First-principles data

When α-cristobalite germanium dioxide is calculated with rVV10 (remark: doubtful: it includes the strain energy of another functional's geometry), the formation enthalpy is -1.6 eV atom⁻¹. As measured, GeO2 (phase not stated) has a formation enthalpy of -580 kJ/mol (298 K).
When AuInS2 in P3m1, #156 is calculated with PBE+D3(BJ), the formation enthalpy is -0.3 eV atom⁻¹.
When SrNi5As3 in Cmcm, #63 is calculated with DFT (PBE), the formation enthalpy is -0.5 eV atom⁻¹.
When FePtB in Fmmm, #69 is calculated with DFT (PBE), the formation enthalpy is 0.0 eV atom⁻¹.
When YAlO3 (yttrium orthoaluminate) in R-3c, #167 is calculated with DFT-LDA, the formation enthalpy is -3.7 eV atom⁻¹. In experiments on YAlO3 (perovskite, Pnma), the formation enthalpy is -1813.4 kJ/mol (298 K).
When ScInGa2O6 in R3, #146 is calculated with DFT (PBEsol) (remark: doubtful: it includes the strain energy of another functional's geometry), the formation enthalpy is -2.2 eV atom⁻¹.
When Sr2PbHf3O9 in P4/mmm, #123 is calculated with DFT (PBE), the formation enthalpy is -3.1 eV atom⁻¹.
We ran DFT (PBEsol) on PbZnSe2 in R-3m and found that its formation enthalpy is -0.4 eV atom⁻¹.
We ran DFT (PBE) on ordered Ta0.5Nb0.5N in P2/m, #10 (remark: doubtful: it includes the strain energy of another functional's geometry) and found that its formation enthalpy is -0.9 eV atom⁻¹.
We ran DFT-LDA on ordered Sn0.5Si0.5C in P-6m2, #187 and found that its formation enthalpy is 1.1 eV atom⁻¹.
When Gd3WO6Cl3 in P6_3/m, #176 is calculated with PBE+U, the formation enthalpy is -3.1 eV atom⁻¹.
When Cs2Se (cesium selenide) in P2_1/c, #14 is calculated with DFT (PBE), the formation enthalpy is -1.1 eV atom⁻¹.